Task: estimate the MACE-MPA-0 (machine-learned potential) result for a neutral Pb vacancy (next to 6 Se) in MgPb5S2Se4 in P-1 (36-atom cell, from the pure elements).
Answer: ΔE_f 1.25 eV

Q: What does DFT (PBEsol) give for InGa₄P₃NSb in Cm, #8?
A: The electronic density of states near the Fermi level (within about 0.4 eV) is 0.120 states/eV per atom.

Task: estimate the SevenNet-l3i5 (machine-learned potential) result for the (100) surface plane of HfTaC₂ in P4/nmm, #129 (9.6 Å thick film).
Answer: surface formation energy 2.82 J m⁻²

Q: What does mBEEF give for Nb₄SnC₂P in P6̄m2, #187 (remark: doubtful: it includes the strain energy of another functional's geometry)?
A: The formation energy is -0.65 eV/atom.

Q: What does hybrid DFT (HSE06) give for a neutral Cu antisite on the Al site (Cu_Al) (14-fold site) in Rh₄CuAl₃ in Pmmm, #47 (simulation box of 32 atoms)?
A: The electronic density of states near the Fermi level (within about 0.4 eV) is 0.336 states/eV per atom.

Task: estimate the DFT-LDA result for a Sn atom occupying an In lattice site (Sn_In) in ordered LiIn₀.₅Ga₀.₅S₂ in I4̄, #82 (substitution level 1/4) (remark: doubtful: it includes the strain energy of another functional's geometry).
Answer: substitutional energy 1.40 eV

Q: What does BEEF-vdW give for substitutional Pt (Pt_Cu) (site 1 of 2) in copper in C2/m, #12 (substitution level 1/27) (remark: doubtful: it includes the strain energy of another functional's geometry)?
A: The substitutional energy is -0.59 eV.

Task: estimate the DFT (r2SCAN) result for ZrV2B2 in I4/mmm.
Answer: electronic density of states near the Fermi level (within about 0.2 eV) 0.452 states/eV per atom

Task: estimate the DFT (r2SCAN) result for the (101̄1) surface plane of iridium in R3̄m, #166 (11.7 Å thick film).
Answer: electron work function 5.48 eV
When Ir (fcc, Fm-3m) is measured, the work function is 5.3 eV (polycrystal).

Task: estimate the DFT-LDA result for a neutral Mg antisite on the Sn site (Mg_Sn) in Mg₄Ag₃Sn in R3̄m, #166 (simulation box of 32 atoms).
Answer: electronic density of states near the Fermi level (within about 0.4 eV) 0.280 states/eV per atom

Task: estimate the hybrid DFT (HSE06) result for NbIr in Pmma (remark: doubtful: it includes the strain energy of another functional's geometry).
Answer: formation energy -0.64 eV/atom

Q: What does DFT-LDA give for the (112̄0) surface plane of HfNi₂As₂ in P3̄m1, #164 (7.9 Å thick film)?
A: The electron work function is 4.84 eV.

Q: What does PET-OMAD-S (machine-learned potential) give for Ta₃Ir₂PdGaAl₂ in Amm2, #38?
A: The mean atomic volume is 15.4 Å3/atom.

Q: What does DFT-LDA give for TaWGe₂Si₂ in P4/mmm, #123?
A: The electronic density of states near the Fermi level (within about 0.2 eV) is 0.253 states/eV per atom.

Task: estimate the DFT (r2SCAN) result for LiLuRhSb in Imm2, #44.
Answer: shear modulus (VRH average) 56.99 GPa, modulus of elasticity (Hill average) 145.9 GPa, Poisson's ratio (Voigt–Reuss–Hill average) 0.280, longitudinal wave velocity of the polycrystalline aggregate 4.385 km/s, S-wave velocity of the polycrystalline material 2.425 km/s and elastic-constant Debye temperature T_D 310.3 K

Q: What does hybrid DFT (HSE06) give for a Ga atom occupying a Cd lattice site (Ga_Cd) (site 1 of 4) in Cd₆S₅Se in R3, #146 (substitution level 1/12) (remark: doubtful: it includes the strain energy of another functional's geometry)?
A: The substitutional energy is 1.17 eV.

Task: estimate the DFT (PBEsol) result for the (11-20) surface of CaAg2S2 in P-3m1 (10.3 Å film).
Answer: electron affinity χ 3.78 eV

Q: What does r2SCAN+rVV10 give for the (112̄0) surface plane of ordered HfSb₀.₂₅As₀.₅P₀.₂₅ in P6̄m2, #187 (3.8 Å thick film)?
A: The electron work function is 4.61 eV.

Q: What does DFT (PBEsol) give for the (101) surface plane of MgNb₂Rh₃ in P4/mmm, #123 (11.2 Å thick film)?
A: The electron work function is 4.15 eV.

Task: estimate the DFT (r2SCAN) result for the (100) surface plane of ThCuPO in P4/nmm, #129 (11.6 Å thick film).
Answer: surface formation energy 1.52 J m⁻²

Task: estimate the rev-vdW-DF2 result for a neutral interstitial H atom (Hᵢ) in CsPd₂F₅ in C2/c, #15 (relative to the pure elements, supercell of 32 atoms) (remark: doubtful: it includes the strain energy of another functional's geometry).
Answer: ΔE_f -0.35 eV

Task: estimate the DFT (PBEsol) result for Ni substituting for Rh in PuRh3 in Pm-3m (1 in 24).
Answer: lattice parameter a 3.964 Å, average distance from the dopant site to its 12 nearest neighbors 2.774 Å and ΔV_atom/V_atom 2.222 %

Q: What does HSEsol give for the (010) surface of WInO4 in Cmmm (14.1 Å film) (remark: doubtful: it includes the strain energy of another functional's geometry)?
A: The surface formation energy is 0.89 J m⁻².

Q: What does PET-MAD-S 1.6 (machine-learned potential) give for Hf2Zr6SiCN4 in C2?
A: The mean atomic volume is 15.2 Å3/atom.

Task: estimate the OFR2 result for a neutral interstitial C atom (Cᵢ) in TiRuO₃ in R3̄, #148 (simulation box of 40 atoms).
Answer: calculated widest gap in the density of states around E_F 0.248 eV and calculated E_gap (HOMO-LUMO) 0.248 eV

Task: estimate the DFT (PBEsol) result for a Nb atom occupying a W lattice site (Nb_W) in tungsten diphosphide in C2/m, #12 (substitution level 1/12).
Answer: substitutional energy -0.86 eV

Task: estimate the DFT (r2SCAN) result for a Sb atom occupying an As lattice site (Sb_As) (site 2 of 2) in ordered La₄As₂.₅P₀.₅ in I4̄, #82 (20% Sb-doped).
Answer: lattice parameter a 9.255 Å, lattice constant c 9.334 Å, average distance from the dopant site to its 8 nearest neighbors 3.315 Å and ΔV_atom/V_atom 2.946 %

Task: estimate the AM05 result for a neutral Ni vacancy (next to 6 Al, 4 Ni and 2 Ti) in TiMoNi2Al4 in Pmm2 (32-atom cell).
Answer: electronic density of states near the Fermi level (within about 0.4 eV) 0.672 states/eV per atom

Task: estimate the r2SCAN+D3(BJ)-ATM result for a neutral Ti vacancy (6-fold site) in Ti3Si2 in P4/mbm (30-atom cell).
Answer: electronic density of states near the Fermi level (within about 0.4 eV) 0.754 states/eV per atom

Task: estimate the hybrid DFT (HSE06) result for Mg5SeTe4 in I-4m2.
Answer: mean atomic volume 32.0 Å3/atom

Q: What does DFT (PBEsol) give for the (010) surface plane of Ag₂SiTe₃ in Cmc2₁, #36 (11.4 Å thick film)?
A: The surface formation energy is 0.22 J m⁻².

Q: What does N12 give for SrSn₂Te₃ in C2/m, #12?
A: The formation energy is -0.65 eV/atom.